amorphous InGaZnO_x (In/Ga/Zn molar ratio 4/1/1), O atom (bonded to 2 In, 1 Ga and 1 Zn; 3.78 Å from the defect) at an O vacancy (charge 0; the missing O was bonded to 3 In; nearest metals In at 1.5 Å, In at 2.3 Å, In at 2.8 Å, In at 3.8 Å and In at 3.9 Å)
functional: HSE06 on r2SCAN geometries
remark: such values missed their lab check; a learned potential made the glass; includes a lasting rearrangement of the glass
C_Q(¹⁷O): -3.14 MHz

ordered Hf$_{0.5}$Zr$_{0.5}$O$_{2}$ (Pc), $\mathrm{H_{i}}$–$\mathrm{V_{O}}$, on the O site with 2 Hf + 2 Zr neighbours at a mean 2.19 Å, net spin 0 μB at charge -1 and 1 μB at charge -2, in a metastable form at charge -2
functional: HISS + one-dimensional multiphonon theory with HSE06 coupling
remark: from an extrapolated curve; such values missed their lab check badly, and real capture can be far faster
electron-capture cross section of the -1 charge state at 300 K, direct multiphonon process: 1.1e-16 cm²

amorphous InGaZnO_x (In/Ga/Zn molar ratio 1/3/6), O atom (neighbours Zn at 1.89 Å (which has 3 O), Zn at 1.99 Å (5 O), Zn at 2.00 Å (4 O), In at 2.23 Å (5 O)), defect-free, quenched sample 5
functional: r²SCAN
remark: not checked against measurements; a learned potential made the glass
O 1s XPS binding energy shift (initial-state approximation) referenced to the mean of all O sites in the defect-free film: 0.11 eV

amorphous InGaZnO_x (In/Ga/Zn molar ratio 1/2/1), O atom (bonded to 2 In and 2 Ga; 3.77 Å from the defect) at interstitial H (charge -1; as a hydroxyl; nearest metals Zn at 2.3 Å, Zn at 2.4 Å, Zn at 2.6 Å, Ga at 2.8 Å and Ga at 3.5 Å)
functional: r²SCAN
remark: not checked against measurements; a learned potential made the glass; metals trap two of the electrons, and in HSE06 such forms are almost never as stable as charge +1; includes a lasting rearrangement of the glass; without the cell's charged background, about 0.2 eV higher per unit of positive charge; with the core hole its sign may differ
O 1s XPS binding energy shift (initial-state approximation) referenced to the mean of all O sites in the defect-free film: 0.20 eV
O 1s BE shift (initial state only, same atom, defective minus pristine): -0.03 eV

α-cristobalite SiO2(101) with 4.9 NH2 per nm², reaction N-H* + ZrCp(NMe2)3 → N-Zr(C5H5)(NMe2)2* + HNMe2 (first ligand exchange), 1.63 nm² cell
functional: r2SCAN+rVV10
remark: the surface is metastable, as it has a lower form
ZPVE correction to ΔE‡ referenced to the adsorbed reactants: -0.11 eV
ΔE$_{ZPE}$ of the TS, referenced to infinitely separated reactants: -0.08 eV
zero-point correction to the adsorption energy of the unreacted molecule: 0.02 eV
change in zero-point energy from isolated reactants to isolated products: 0.01 eV

4H-SiC (P6$_{3}$mc), complex of vanadium incorporated on the silicon sublattice and chlorine incorporated on the carbon sublattice, 4H polytype, charge -1, spin 3/2, on the hexagonal site of C and the hexagonal site of Si, about Cs symmetry, nucleus: V with 3 C at 1.99 to 2.00 Å and 1 Cl at 2.34 Å, part of the defect and with the most spin
functional: r2SCAN on HSE06 geometries
remark: not checked against measurements
⁵¹V quadrupolar coupling constant: 0.39 MHz

bare Co(0001), surface Co atom (bonded to 9 Co, and to Cl of the adsorbate; 0.1 Å above the adsorbate-free surface's top heavy atom; one of 2 alike) beside the adsorbed product of the step BCl3 → BCl2* + Cl*, coverage 1.19 per nm²
functional: PBEsol ΔSCF on r2SCAN+rVV10 geometries
remark: its lab check passed, but had no case like this; its calibration, in a metal, may not carry over; the product may have lower forms; about the mean of a spin-split line
Co 2p3/2 binding energy (referenced to the Fermi level, calibrated to one measured line): 778.16 eV

Ta$_{4}$N$_{3}$ (I4/mmm), gallium interstitial migration, vacancy-ordered rock-salt structure
functional: r²SCAN
remark: not checked against measurements; the ideal crystal is unstable in this method; a lower path may be missing
activation energy for migration within the (001) plane: 4.59 eV
upper-bound activation energy for migration in three dimensions: 4.97 eV
dissolution energy of Ga at the rate-limiting saddle point (reference: bulk gallium): 9.23 eV